Computed values

When CH3CH2OH* → CH2CH2OH* + H* on Mo(110) precovered with 1.8 CH2CHCHCH2/nm² (surface cell area 1.12 nm²) is calculated with harmonic transition-state theory on rev-vdW-DF2 (remark: this method missed its lab check on clean surfaces' barriers; the layer has a lower arrangement that the search missed; any barrier to entering the layer is left out), the log10 of the probability of reaction per impinging gas molecule at 300 °C, provided the layer does not block it is -3.2.

We ran harmonic transition-state theory on RPBE//rev-vdW-DF2 on the reaction H2O* → OH* + H* on Si-terminated Mo3Si(110) precovered with 17.7 O per nm² (1.35 nm² cell) (remark: the layer has a lower arrangement that the search missed; the barrier may be far too high, as the path may not begin at the reactant's lowest pose; the surface itself rearranges; counts from the reactant's rearranged layer; the top may be too high, as its layer is in a higher form than the reactant's; may include a further rebuilding of the surface; only an estimate, as no saddle converged; may be too fast, as any rise to the separated fragments isn't counted) and found that its log10 of the probability of reaction per impinging gas molecule at 300 °C, provided the layer does not block it is -16.4.

When IrCl(CO)3* → IrCl(CO)2* + CO* on CH3/Ir(111) (CH3 precoverage = 5.8 nm⁻²) (surface cell area 1.03 nm²) is calculated with harmonic transition-state theory on RPBE//rev-vdW-DF2 (remark: the saddle has no imaginary mode on a rigid slab; the layer rearranges into a higher form than its reference, and a lower one may exist; may be too fast, as any rise to the separated fragments isn't counted), the log10 of the probability of reaction per impinging gas molecule at 300 °C, provided the layer does not block it is -12.4.

We ran harmonic transition-state theory on RPBE//rev-vdW-DF2 on the reaction Cu(hfac)2* → Cu(CF3C(O)CC(CF3)O)(hfac)* + H* on Al-terminated θ-CuAl2(001) precovered with 2.7 C2H5 per nm² (1.83 nm² cell, hfac: hexafluoroacetylacetonate) (remark: the surface itself rearranges; a lower path, on which other bonds change too, may exist; may be too fast, as any rise to the separated fragments isn't counted; further bonds break past the saddle) and found that its log10 of the probability of reaction per impinging gas molecule at 300 °C, provided the layer does not block it is -19.3.